DFT results

A surface Co atom (bonded to 9 Co, and to O and C of the adsorbate; 0.1 Å above the adsorbate-free surface's top heavy atom; one of 3 alike) beside intact adsorbed W(CO)6 on pristine Co(0001) (coverage 1.19 per nm²) was studied in r²SCAN+rVV10 (remark: at best metastable, as a reacted form is lower), where its minimum bond distance r<sub>min</sub>(Co–Co) equals 2.43 angstrom, its longest Co–Co bond equals 2.52 angstrom, its Co(surface)-O(adsorbate) bond distance equals 2.22 angstrom and its Co(surface)-C(adsorbate) bond distance equals 2.32 angstrom.